{"compound": "C2H5CdN3O5S", "space_group": "No. 2", "system": "(1-12) face, top layer O, then HO", "method": "r2SCAN+rVV10", "O surface-atom displacement along the outward normal, referenced to the slab center [angstrom]": -0.13}
{"compound": "Mo0.25W0.75Se2", "space_group": "No. 194", "system": "configurationally random alloy", "method": "HSE06", "computed band gap [eV]": 1.47}
{"compound": "Sn0.619Ge0.381O2", "space_group": "No. 136", "system": "configurationally random alloy", "method": "r2SCAN", "volume per atom [Å^3/atom]": 11.0}
{"compound": "KCuAlF6", "space_group": "No. 62", "system": "(101) face, top layer F, then Cu and K, from the bulk band edges", "method": "r2SCAN", "EA [eV]": 4.97}
{"compound": "Ce2CrN3", "space_group": "No. 71", "system": "(101) face, top layer Ce, then N", "method": "r2SCAN", "isotropic surface stress f (tensile positive) [N/m]": -0.4}
{"compound": "MgMoN2", "space_group": "P63/mmc", "system": "interstitial H, in the growth that favours it most", "method": "r2SCAN with HSE06 band edges", "remark": "further charges may be stable", "energy of defect formation with the Fermi level at the gap centre [eV]": 3.26}
{"compound": "TbNi2B2C", "space_group": "No. 139", "system": "(001) face, top layer B, then 2 Ni", "method": "r2SCAN", "electron work function [eV]": 5.58}
{"compound": "CuGaTeSe", "space_group": "No. 9", "system": "substitutional Mg impurity at the Ga site, in the growth regime where the defect forms most readily", "method": "r2SCAN+rVV10 with HSE06 band edges", "defect formation energy at the valence band maximum (q = 0) [eV]": 0.95, "defect formation energy at the valence band maximum (q = -1) [eV]": 0.99}
{"compound": "Ba2CaTe3", "space_group": "No. 164", "system": "substitutional K impurity at the Ba site, in the growth regime where the defect forms most readily", "method": "r2SCAN+rVV10 with HSE06 band edges", "remark": "further charges may be stable", "energy of defect formation with the Fermi level at the gap centre [eV]": -0.15}
{"compound": "Pt2Te3", "space_group": "R-3m", "system": "neutral Pt vacancy, site 6c at 0 0 0.15, Pt-rich", "method": "r2SCAN+rVV10", "formation energy without structural relaxation [eV]": 2.38, "change in net magnetisation [Bohr magnetons]": 0.0}
{"compound": "chalcopyrite AISe", "space_group": "No. 122", "system": "missing Se atom", "method": "DD-RSH-CAM", "(2+/0) thermodynamic transition level above the valence band edge [eV]": 0.51, "(2+/0) thermodynamic transition level below the conduction band edge [eV]": 0.79}
{"compound": "Sr6SeS5", "space_group": "No. 12", "system": "substitutional Fe impurity at the Sr site, crystallographic position 8j, x/a = 0.25, y/b = 0.33, z/c = 0.75", "method": "r2SCAN+rVV10 with HSE06 band edges", "unpaired electron count at charge +1": 5, "unpaired electron count at charge 0": 4, "unpaired electron count at charge -1": 3}
{"compound": "SrGaAlS4", "space_group": "No. 125", "system": "Ga antisite on the Sr site", "method": "r2SCAN with HSE06 band edges", "remark": "further charges may be stable", "300 K emission peak width (FWHM) for capture of a CBM electron by the +1 charge state [eV]": 0.54}
{"compound": "hexagonal chromium disilicide", "system": "substitutional As impurity at the Si site", "method": "r2SCAN with HSE06 band edges", "(+/0) thermodynamic transition level above the valence band edge [eV]": 1.03, "(+/0) thermodynamic transition level below the conduction band edge [eV]": 0.35}
{"compound": "Sr2PtIrO6", "space_group": "No. 12", "system": "(110) face, top layer half a plane of Pt, then O", "method": "r2SCAN", "surface energy [J m⁻²]": 1.32}
{"compound": "Zr2Se", "space_group": "No. 58", "system": "(100) face, top layer Se, then Zr", "method": "r2SCAN", "electron work function [eV]": 3.83}
{"compound": "CaZn2Sb2", "space_group": "P-3m1", "system": "(0001) surface, ending in Zn over Sb, from the bulk band edges", "method": "HSE06", "EA [eV]": 3.89}
{"compound": "ordered AgGaTe1.5Se0.5", "space_group": "No. 5", "system": "H interstitial", "method": "HSE06", "(+/−) thermodynamic transition level above the valence band edge [eV]": 0.82, "(+/−) thermodynamic transition level below the conduction band edge [eV]": 0.44}
{"compound": "Ca2Fe9O13", "space_group": "C2/m", "method": "r2SCAN", "heat of formation [eV per atom]": -1.81}
{"compound": "CrN", "space_group": "Immm", "system": "(211) surface, ending in N over Cr, from the bulk band edges", "method": "r2SCAN", "ionization energy [eV]": 4.86}
{"compound": "ZnCoPdO4", "space_group": "Imma", "system": "(110) surface, ending in CoPdO4 over Zn and, on the other side, ending in Zn over CoPdO4", "method": "r2SCAN", "average surface energy [J m⁻²]": 1.12, "half the trace of the mean surface stress tensor (tensile positive) [N/m]": 1.9}
{"compound": "wurtzite-derived beryllium silicon nitride", "system": "missing N atom, 4a site at (0.08, 0.62, 0.37)", "method": "r2SCAN with HSE06 band edges", "(−/2−) thermodynamic transition level above the valence band edge [eV]": 5.71, "(−/2−) thermodynamic transition level below the conduction band edge [eV]": 0.79, "(2−/3−) thermodynamic transition level above the valence band edge [eV]": 6.40, "(2−/3−) thermodynamic transition level below the conduction band edge [eV]": 0.10}
{"compound": "Fe2AlB2 MAB phase", "system": "(001) face, top layer half a plane of Fe, then AlB2", "method": "r2SCAN", "isotropic surface stress f (tensile positive) [N/m]": 0.4}
{"compound": "NpOAt", "space_group": "P4/nmm", "method": "r2SCAN+rVV10", "magnetic moment [μ_B/atom]": 0.00}